Computed values

compound & space group & functional & remark & ΔH$_{mix}$ relative to YbPtSb (F$\bar{4}$3m) and YbAgSb (F$\bar{4}$3m) [meV atom⁻¹] \\
\hline
Ag$_3$PtSb$_4$Yb$_4$ & #215 & optB86b-vdW & doubtful: it includes the strain energy of another functional's geometry & 2.714 \\